Computed values

We ran ωB97X-D3(BJ) on gaseous RuS (name: ruthenium monosulfide) and found that its Ru–S separation is 2.063 angstrom.